Simulation summary

AlB3N3P (space group P3m1, #156) | r2SCAN+rVV10 | CBM effective mass: 0.39 m_e